* diffusion of C along the Σ9 (221)[1$\bar{1}$0] symmetric tilt grain boundary of fcc Ir: DFT-PBEsol (remark: the same calculation in r2SCAN missed its lab check) ΔE$_{seg}$ (reference: most stable solute site in bulk Ir, negative = segregation favored) -1.71 eV